Calculated properties

Y₅Te₂ (space group C2/c) | r2SCAN+rVV10 | net spin moment: 0.00 Bohr magnetons per atom
La6RuCl11 (space group C2/m) | r2SCAN+rVV10 | net spin moment: 0.00 Bohr magnetons per atom
covellite copper monosulfide | HSE06+D3 | net spin moment: 0.00 Bohr magnetons per atom
Sr₃Ru₂O₉ (space group P-1) | r2SCAN meta-GGA | net spin moment: 0.14 Bohr magnetons per atom
MoOF₂ (space group I4/m) | r2SCAN+U | net spin moment: 0.00 Bohr magnetons per atom
TiF₂ (titanium difluoride) (space group Pc) | r2SCAN+U+rVV10 | net spin moment: 0.00 Bohr magnetons per atom
Sr₂Ca (space group Cm) | r2SCAN meta-GGA | net spin moment: 0.00 Bohr magnetons per atom
BaN (space group P-1) | r2SCAN+rVV10 | net spin moment: 0.00 Bohr magnetons per atom
Ba₆RhO₂ (space group C2/m) | r2SCAN+rVV10 | net spin moment: 0.00 Bohr magnetons per atom
Ba2ZnFe2F14 (space group Pc) | r2SCAN+U | net spin moment: 0.42 Bohr magnetons per atom
CaFeCl6 (space group C2/c) | r2SCAN+U+rVV10 | net spin moment: 0.00 Bohr magnetons per atom
CaAg₂NpBr₈ (space group P2/m) | r2SCAN+rVV10 | net spin moment: 0.00 Bohr magnetons per atom